[r²SCAN] post-perovskite MgGeO3 (Cmcm), (011)-oriented surface, O termination above O and O, from the bulk band edges: IP = 8.7 eV
[HSE] Ca2ZnSi2O7 (P-421m), (110) surface, ending in SiO over 2 O, from the bulk band edges: IP = 7.4 eV
[HSE] Rb2WBr6 (C2/m), (001)-oriented surface, RbBr3 termination above W, from the bulk band edges: IP = 5.7 eV
[r²SCAN] monoclinic BaBiO3 (C2/m), (20-1)-oriented surface, a half layer of Bi termination above 2 O, from the bulk band edges: IP = 3.4 eV